First-principles data

## BaTa6O16 (Amm2, no. 38), Ba vacancy (VBa)
r²SCAN with HSE06 band edges results
remark: By its imaginary polar vibration the perfect crystal would distort at 0 K, and these numbers are for the undistorted form
transition level above valence band (-1/-2): 0.36 eV
transition level below conduction band (-1/-2): 3.33 eV

## ordered Cd0.25Zn0.75Te (P-43m, no. 215), Zn interstitial (Zn_i)
r²SCAN+rVV10 with HSE06 band edges results
transition level above valence band (+2/+1): 1.16 eV
transition level below conduction band (+2/+1): 0.89 eV
transition level above valence band (+1/0): 1.46 eV
transition level below conduction band (+1/0): 0.58 eV